Compound; Symmetry; Case; Method; Remark; Surface energy [J/m2]
Zr4NiGe; I422; (100) surface, 9.7 Å film; DFT (LDA); doubtful: it includes the strain energy of another functional's geometry; 2.28